With DFT-PBEsol, we obtain for Ba3O9RuSnZr (space group Amm2) a magnetic moment per atom of 0.1 μ_B/atom. With SevenNet-0 (machine-learned potential), we obtain for CdCuO4Zn2 (space group Pm) (remark: without LO-TO splitting) a maximum zone-center phonon frequency (no LO-TO splitting) of 499 cm⁻¹. Calculations on ordered In0.5Ga0.5As (space group P3m1) (-1.5% biaxial strain parallel to (0001)) with r²SCANh yield a calculated band gap E_g of 0.3 eV. Experiment gives In0.5Ga0.5As (alloy) a band gap of 0.8 eV (polycrystal, 100 K, direct, n = 5e16 to 2.5e18 cm-3, photoconductivity). Calculations on BiMnS3 (space group C2/m) (+0.75% biaxial strain parallel to (010)) with rev-vdW-DF2 yield a magnetic moment per atom of 0.0 μ_B/atom. With PBEsol+SOC, we obtain for Mo2N3Nb (space group P-6) a DOS within ~0.2 eV of E_F of 0.802 states/eV per atom. With DFT (LDA), we obtain for BaO6SrTe2 (space group Pm) (+1% biaxial strain parallel to (001)) an E_strain of 1.044 meV per atom and a direction-averaged in-plane stress σ_ip (positive for tension) of 1.192 GPa. With DFT-PBEsol, we obtain for c-boron arsenide a calculated E_g^dir of 3.260 eV. Experimentally, it has a smallest direct gap of 4.12 eV (298 K, ellipsometry). Calculations on Hf2KO6Sc (space group Amm2) (at a pressure of 10 GPa) with DFT (r2SCAN) yield a unit-cell parameter a of 8.027 angstrom, a b of 5.564 angstrom, a length of lattice vector c of 5.756 angstrom, a crystal density of 6.937 g/cc, a nearest-neighbor distance averaged over all atoms of 2.063 angstrom and a shortest O–neighbor distance in the first coordination shell of 1.980 angstrom.